Simulation summary

Pd4Te (P-421c) by DFT-r2SCAN -> V/N 17.2 Å³/atom
CsMo3S3 (P63/m) by DFT-HSE06 (remark: doubtful: the run may have ended in a false, metastable or unconverged electronic or spin state) -> computed smallest valence-to-conduction band gap at the same k-point 0.252 eV
Pb7S3Se4 (C2/m), neutral Pb vacancy (next to 2 S and 4 Se), supercell of 28 atoms by DFT-HSE06 -> computed largest gap near E_F 0.997 eV, computed highest occupied to lowest unoccupied eigenvalue gap 0.000 eV
MgSn3Zn2O6 (Cm), neutral Sn vacancy (site 3 of 3), 24-atom supercell, referenced to the pure elements by r²SCAN+D3(BJ) -> defect formation enthalpy ΔH_f 4.56 eV
Nb3Ru3GeSi2 (P-62m) by DFT-HSE06 -> electronic DOS in a window of about ±0.4 eV centered on the Fermi energy 0.454 states/eV per atom
Sr3LaPd4As4 (C2/m) by SevenNet-0 (machine-learned potential) -> isotropic aggregate V_S 1.855 km s⁻¹, θ_D from the mean sound velocity 216.1 K
MnAl (P4/mmm), Zr substituting for Mn, 1/16 substitution by DFT-r2SCAN -> electronic DOS in a window of about ±0.4 eV centered on the Fermi energy 0.515 states/eV per atom, spin polarization near E_F -39.97 %, total spin magnetic moment of the cell 39.35 μB, largest atomic spin magnetic moment 2.951 μB
NbPtGe (P-6m2), (11-20) surface, 12.9 Å film by DFT-r2SCAN -> specific surface energy 1.58 J m⁻²
VTa3NbC5 (R3m) by PET-OMat-S (machine-learned potential) -> c44 209.8 GPa, ν_VRH 0.251
Ni5S5O3 (Cm) by DFT-r2SCAN -> mass density 4.870 g/cc, ⟨d_NN⟩ 2.021 angstrom, a-axis length 10.34 angstrom, lattice parameter b 6.247 angstrom, c 5.312 angstrom, angle between the a and c axes of the conventional cell 94.25 degrees
K2TlVSe4 (I-42m) by DFT-HSE06 -> computed smallest valence-to-conduction band gap at the same k-point 2.237 eV
VNiSi (P3m1), In substituting for Si (next to 4 Ni), 1/12 substitution by DFT-PBEsol (remark: doubtful: the cells may be in different spin or electronic states, so their differences needn't come from the stated change) -> total spin magnetic moment of the cell 1.1 μB, largest atomic spin magnetic moment 0.213 μB
V2Mo3(10-11) (R-3m), t_film = 10.8 Å by DFT-r2SCAN -> ⟨d_NN⟩ 2.559 angstrom, slab thickness between the outermost nuclei 9.747 angstrom, separation of the closest pair of atoms 2.466 angstrom
TiAl3 (I4/mmm), Nb substituting for Al (site 3 of 5), 8.33% Nb doping by TM -> electronic DOS in a window of about ±0.4 eV centered on the Fermi energy 0.425 states/eV per atom
Ca2Pd3Au (R-3m), neutral Ca vacancy, 24-atom supercell, referenced to the pure elements by DFT (LDA) (remark: doubtful: it includes the strain energy of another functional's geometry) -> defect formation enthalpy ΔH_f 2.72 eV
SrRuGa(101) (P4/nmm), t_film = 15.1 Å by DFT-HSE06 -> work function φ 3.69 eV